DFT results

With r²SCAN+rVV10, we obtain for Y2N in P-3m1, No. 164 a mean Bader basin volume (Y) of 22.0 Å³ and a mean Bader basin volume (N) of 16.5 Å³.
Calculations on C20H15N2OP in P-1, No. 2 with r²SCAN+rVV10 yield a mean Bader basin volume (C) of 11.5 Å³, a mean Bader basin volume (H) of 6.6 Å³, a mean Bader basin volume (P) of 5.1 Å³, a mean Bader basin volume (O) of 18.5 Å³ and a mean Bader basin volume (N) of 16.6 Å³.
Calculations on Cs2K2TiO4 in I-42m, No. 121 with r²SCAN+rVV10 yield a mean Bader basin volume (Cs) of 41.1 Å³, a mean Bader basin volume (K) of 21.0 Å³, a mean Bader basin volume (Ti) of 8.7 Å³ and a mean Bader basin volume (O) of 21.5 Å³.
With r2SCAN, we obtain for RhPt2 in P-3m1, No. 164 a mean Bader basin volume (Rh) of 13.7 Å³ and a mean Bader basin volume (Pt) of 15.5 Å³.
Calculations on Na6VBr8 in Fm-3m with r²SCAN+U+rVV10 yield a mean Bader basin volume (Na) of 9.4 Å³, a mean Bader basin volume (V) of 12.7 Å³ and a mean Bader basin volume (Br) of 40.5 Å³.
Calculations on Ba2CuIn4Ga3 in P-4m2, No. 115 with r2SCAN yield a mean Bader basin volume (Ba) of 28.0 Å³, a mean Bader basin volume (Cu) of 20.5 Å³, a mean Bader basin volume (In) of 26.8 Å³ and a mean Bader basin volume (Ga) of 24.1 Å³.
Calculations on LuTe3 in Cmcm with r²SCAN+rVV10 yield a mean Bader basin volume (Lu) of 15.7 Å³ and a mean Bader basin volume (Te) of 33.5 Å³.
Calculations on YTi2Pt9 in P4/mmm, No. 123 with r2SCAN yield a mean Bader basin volume (Y) of 12.1 Å³, a mean Bader basin volume (Ti) of 8.8 Å³ and a mean Bader basin volume (Pt) of 17.7 Å³.
With r2SCAN, we obtain for SrPdAu4 in F-43m, No. 216 a mean Bader basin volume (Sr) of 16.8 Å³, a mean Bader basin volume (Pd) of 21.9 Å³ and a mean Bader basin volume (Au) of 20.4 Å³.
With r²SCAN+U+rVV10, we obtain for KCuMn2Br8 in P-3, No. 147 a mean Bader basin volume (K) of 23.9 Å³, a mean Bader basin volume (Cu) of 10.9 Å³, a mean Bader basin volume (Mn) of 14.4 Å³ and a mean Bader basin volume (Br) of 34.6 Å³.
With r²SCAN+rVV10, we obtain for CaGa6Se10 in C2, No. 5 a mean Bader basin volume (Ca) of 14.4 Å³, a mean Bader basin volume (Ga) of 13.9 Å³ and a mean Bader basin volume (Se) of 33.5 Å³.
Calculations on MnFe14Ir in Cmmm, No. 65 with r2SCAN yield a mean Bader basin volume (Mn) of 11.3 Å³, a mean Bader basin volume (Fe) of 11.8 Å³ and a mean Bader basin volume (Ir) of 19.0 Å³.
With r²SCAN+U, we obtain for Cu3MgO4 in Pmm2, No. 25 a mean Bader basin volume (Cu) of 9.5 Å³, a mean Bader basin volume (Mg) of 4.5 Å³ and a mean Bader basin volume (O) of 11.6 Å³.
Calculations on Rh7PtGa4 in P-1, No. 2 with r2SCAN yield a mean Bader basin volume (Rh) of 15.3 Å³, a mean Bader basin volume (Pt) of 16.6 Å³ and a mean Bader basin volume (Ga) of 11.1 Å³.
With r²SCAN+rVV10, we obtain for PtI3 in C2/c, No. 15 a mean Bader basin volume (Pt) of 19.8 Å³ and a mean Bader basin volume (I) of 37.6 Å³.
With r2SCAN, we obtain for Ta5Ir4Au in P4/mmm, No. 123 a mean Bader basin volume (Ta) of 13.2 Å³, a mean Bader basin volume (Ir) of 18.8 Å³ and a mean Bader basin volume (Au) of 20.1 Å³.
With r2SCAN, we obtain for SrAlSiN3 in P21, No. 4 a mean Bader basin volume (Sr) of 16.3 Å³, a mean Bader basin volume (Al) of 3.8 Å³, a mean Bader basin volume (Si) of 3.3 Å³ and a mean Bader basin volume (N) of 16.6 Å³.
Calculations on LaRhSb in P63/mmc, No. 194 with r²SCAN+rVV10 yield a mean Bader basin volume (La) of 22.3 Å³, a mean Bader basin volume (Rh) of 24.3 Å³ and a mean Bader basin volume (Sb) of 27.8 Å³.
Calculations on Sr2Mg15Ag2 in R-3m, No. 166 with r2SCAN yield a mean Bader basin volume (Sr) of 23.4 Å³, a mean Bader basin volume (Mg) of 15.5 Å³ and a mean Bader basin volume (Ag) of 36.5 Å³.
Calculations on SrAg7Al5 in Imm2, No. 44 with r2SCAN yield a mean Bader basin volume (Sr) of 17.8 Å³, a mean Bader basin volume (Ag) of 21.5 Å³ and a mean Bader basin volume (Al) of 13.4 Å³.
With r2SCAN, we obtain for CaLaNi2In4 in Amm2, No. 38 a mean Bader basin volume (Ca) of 14.6 Å³, a mean Bader basin volume (La) of 23.4 Å³, a mean Bader basin volume (Ni) of 18.4 Å³ and a mean Bader basin volume (In) of 25.2 Å³.
With r²SCAN+rVV10, we obtain for BaLaCuS3 in Pnma, No. 62 a mean Bader basin volume (Ba) of 27.3 Å³, a mean Bader basin volume (La) of 20.7 Å³, a mean Bader basin volume (Cu) of 13.5 Å³ and a mean Bader basin volume (S) of 31.4 Å³.
With r2SCAN, we obtain for HfTiPd2 in P4/mmm a mean Bader basin volume (Hf) of 14.2 Å³, a mean Bader basin volume (Ti) of 11.4 Å³ and a mean Bader basin volume (Pd) of 20.6 Å³.
Calculations on V5W4Rh in P4/mmm, No. 123 with r2SCAN yield a mean Bader basin volume (V) of 10.0 Å³, a mean Bader basin volume (W) of 18.5 Å³ and a mean Bader basin volume (Rh) of 18.5 Å³.